DFT results

compound & space group & system & functional & remark & result \\
\hline
layered hexagonal (held flat) AlN with In on 33.3% of the cation sites & - & clamped to the wurtzite phase's (0001) plane at -1% biaxial strain, one quasi-random Al32In16N48 cell & r2SCAN+rVV10 & - & average Bader charge of Al 2.50 e; average Bader charge of In 1.61 e; average Bader charge of N -2.20 e \\
bare Ru(0001) slab & - & trichloro(cyclopentadienyl)hafnium adsorbed on a full inhibitor layer of bis(dimethylamino)dimethylsilane (bound by SiMe2(NMe2)2 → SiC6H17N2* + ½ H2; 1.9 per nm²), surface cell area 1.57 nm² & optB88-vdW//r2SCAN+rVV10 & not checked against measurements & adsorption energy of the intact molecule, negative when bound -0.74 eV \\
(110) surface of silicon with every outermost atom terminated by a single hydrogen atom & - & etch step (*Si)(*SiH)2SiF + HF(g) + NH3(g) → (*Si)(*SiH)SiF2 + *SiH2 + NH3(g) (HF breaking the Si-Si chain bond, with NH3 as the proton's relay), cell area 1.25 nm² & HSE06-D3(BJ)//r2SCAN+rVV10 with a ωB97M-V cluster correction & r2SCAN+rVV10 missed its lab check on barriers & E$_{act}$ (adsorbed reactants → TS) 1.49 eV; E(TS) − E(separated reactants) 0.60 eV; reverse barrier height measured from the adsorbed product state 1.28 eV \\
aqueous reaction of HF with SiF$_3$–NHSiH$_3$ (a molecular model of silicon nitride) to cleave the Si–N linkage & - & extra explicit waters: 3, etchant: 1 M, mechanism: associative & PBE0-D3(BJ)/SMD//B3LYP-D4 & this method missed its lab check; ωB97M-V's Si-N barriers are far below those from measured etch rates & Gibbs free energy barrier at 25 °C (largest rise from the reactants or any preceding minimum) 41.4 kJ mol⁻¹; lg(k/s⁻¹) per bond from Eyring theory at 25 °C and c(etchant) = 1 mol/L 5.5 \\
SiH$_3$OC(CF$_3$)(CHC(CF$_3$)(O)) on Ir(211) & - & - & r2SCAN+rVV10//rev-vdW-DF2 & the same calculation in rev-vdW-DF2 missed its lab check on binding energies; some starts fell apart, so it may be short-lived & harmonic Gibbs free energy of adsorption at 10 Pa and 200 °C -1.77 eV; harmonic Gibbs free energy of adsorption at 10 Pa and 300 °C -1.46 eV; harmonic Gibbs free energy of adsorption at 10 Pa and 400 °C -1.14 eV \\
germanium & No. 227 & vacant Ge site at the perfect dislocation of pure screw character, Burgers vector 1/2⟨110⟩, line along ⟨110⟩, core structure: glide set, reconstructed with a double period, one defect per 16.1 Å of line & r²SCAN & this method missed its lab check in Si; the clean core has a lower form & dislocation binding energy of the defect with charge 0, positive if attractive 1.78 eV; dislocation binding energy of the defect with charge -2, positive if attractive 1.61 eV \\
Al(CH3CH(CH3)O)(N(CH3)2) adsorbed on Al-terminated Al3Ti(110) & - & - & r2SCAN+rVV10//rev-vdW-DF2 & the same calculation in rev-vdW-DF2 missed its lab check & formation energy (reference states: Al(s), CH$_4$(g), H$_2$O(g), NH$_3$(g), H$_2$(g)) 1.24 eV \\
In$_2$O$_3$ in the amorphous state & - & O atom (bonded to 4 In; 2.72 Å from the defect) at an O vacancy holding two H (charge +2; as one H on metal and a hydroxyl; the missing O was bonded to 4 In; nearest metals In at 2.1 Å, In at 2.5 Å, In at 2.8 Å, In at 2.9 Å and In at 3.5 Å) & LAK on r2SCAN geometries & such values missed their lab check; a learned potential made the glass & NQCC C_Q for ¹⁷O 2.80 MHz \\
antiparallel bilayer of WS2 on MoS2 in AbA AcA stacking & - & site letters run upward, cations lowercase and anions uppercase, layers constrained to equal in-plane lattice constants & r2SCAN+rVV10 & not checked against measurements & relative stacking energy (AbA BaB set to zero) 67.36 meV per unit cell; spacing of the atomic planes bounding the van der Waals gap 3.691 Å; potential step ΔV (upper minus lower vacuum) 13.7 mV \\
aqueous cleavage of the Si-O bond of Si(OSiH3)2(SiH3)-OSiH3 (a cluster model of silicon's native oxide) by F⁻ & - & extra explicit waters: 3, etchant: 1 M, mechanism: associative & ωB97M-V/SMD//B3LYP-D4 & this method missed its lab check & electronic energy of the reactant complex relative to the isolated reactants -27.9 kJ mol⁻¹; electronic energy of the first transition state (Si-F bond formation) relative to the separated reactants -42.9 kJ mol⁻¹; ΔE$_{el}$(separated reactants → intermediate adduct) -56.2 kJ mol⁻¹; relative electronic energy of TS2 (Si-O scission, separated reactants as zero) -15.8 kJ mol⁻¹; relative electronic energy of the product complex (separated reactants set to zero) -47.5 kJ mol⁻¹ \\
amorphous In-Ga-Zn oxide (In:Ga:Zn = 1:1:2) & - & Zn atom (bonded to 4 O at 1.91 to 2.11 Å), defect-free, quenched sample 6 & HSE06 on r2SCAN geometries & such values missed their lab check; a learned potential made the glass & C_Q(⁶⁷Zn) 24.4 MHz \\
C14 Laves phase KAu$_2$ & - & r2SCAN-relaxed structure & LAK & - & Sharvin conductance per unit area through the (0001) plane 0.302 ×10¹⁵ S/m²; Sharvin conductance per unit area through the (10$\bar{1}$0) plane 0.337 ×10¹⁵ S/m²; Sharvin conductance per unit area through the (11$\bar{2}$0) plane 0.352 ×10¹⁵ S/m²; Sharvin conductance per unit area through the (10$\bar{1}$1) plane 0.381 ×10¹⁵ S/m² \\
CH$_3$N(C)CH$_2$CH$_2$N(CH)CH$_3$* → CH$_3$N(C)CH$_2$CH$_2$NCH$_3$* + CH* on Al/Ni-terminated NiAl(110) & - & - & harmonic transition-state theory on optB88-vdW//rev-vdW-DF2 & the same calculation in rev-vdW-DF2 missed its lab check on barriers & log10 of the forward rate constant in s⁻¹ at 200 °C 6.3; log10 of the forward rate constant in s⁻¹ at 300 °C 7.6; log10 of the forward rate constant in s⁻¹ at 400 °C 8.5; lg(k$_{rev}$/s⁻¹) at 300 °C, site-normalised, unit coverages 5.5 \\
splitting of chemisorbed CH$_2$CH into adsorbed CH$_2$C and a hydrogen adatom on Si-terminated WSi$_2$(112) with the tetragonal structure & - & - & rev-vdW-DF2 & not checked against measurements; the surface itself rearranges & energy change of the surface reaction, each species adsorbed on its own -0.16 eV \\
AlN (wurtzite), B content 8.33% of cation sites & - & +2% biaxially strained (0001) film, disorder represented by a single Al$_{44}$B$_4$N$_{48}$ SQS, concerted polarization flip through the flat-layered hexagonal structure & r2SCAN+rVV10 & - & average volume per cation in the transition-state structure 18.71 Å3; axial ratio c/a at the transition state 1.419; theoretical VBM–CBM gap (at the transition state) 3.94 eV \\
Au2Be & I4/mmm & (110) top surface, current along [1-10], single crystal with fully diffuse surfaces & r2SCAN + a Boltzmann size-effect model & not checked against measurements; its bulk resistivity comes from a calculation that missed its lab check & thin-film resistivity at 295 K and 5 nm thickness 15.9 μΩ·cm; thin-film resistivity at 295 K and 10 nm thickness 12.2 μΩ·cm; thin-film resistivity at 295 K and 20 nm thickness 10.1 μΩ·cm \\